With r2SCAN, we obtain for a neutral niobium-site vacancy (VNb) (site 1 of 4) in TaNb2CN2 (space group P3m1, trigonal) (48-site supercell) an average outward displacement of the defect's nearest neighbors of 0.049 angstrom and a maximum host-atom displacement of 0.080 angstrom. With HSE06, we obtain for a neutral Te vacancy in Cd4Se3Te (space group P-4m2) (32-atom cell) an average outward displacement of the defect's nearest neighbors of -0.355 angstrom and a maximum host-atom displacement of 0.936 angstrom.